Within r2SCAN meta-GGA, Se substituting for P in La8P3NS3 (space group R-3m) (1 in 6) is found to have a substitution energy of -0.83 eV.
The point defect Ga_Hg (site 3 of 4) in monoclinic CdHg2Te3 (space group Pm) (1 of 8 replaced) was studied in r2SCAN meta-GGA, where its substitution energy equals 0.16 eV.